With r²SCAN and HSE06, we obtain for MgZn2IrO6 (R3) a largest shear thickness coupling k2 of 4.3 %, a largest clamped film e31f of 1.14 C/m² and a largest harvesting figure of 7.2 GPa. Calculations on Na<sub>3</sub>MoO<sub>3</sub>F<sub>3</sub> (R3, rhombohedral) (evaluated at temperature T = 300 K) with DFT (r2SCAN) yield a frequency below which heat is carried in 100 nm grains (50%) of 62 cm-1 and a frequency below which heat is carried in 100 nm grains (90%) of 205 cm-1. Calculations on p-type transport in Hf<sub>3</sub>O<sub>3</sub>N<sub>2</sub> (Cm, monoclinic) with r²SCAN + SOC yield a Seebeck coefficient at 600 K (doping 1e+18 per cm³) of 754 μV/K, a Seebeck coefficient at 600 K (doping 1e+19 per cm³) of 556 μV/K, a Seebeck coefficient at 600 K (doping 1e+20 per cm³) of 359 μV/K and a Seebeck coefficient at 600 K (doping 1e+21 per cm³) of 170 μV/K. Calculations on ErAgTe<sub>2</sub> (P-42<sub>1</sub>m, tetragonal) with r²SCAN+rVV10 yield a rms displacement along one axis at 298 K (Ag) of 0.157 Å, a rms displacement along one axis at 298 K (Er) of 0.105 Å and a rms displacement along one axis at 298 K (Te) of 0.107 Å.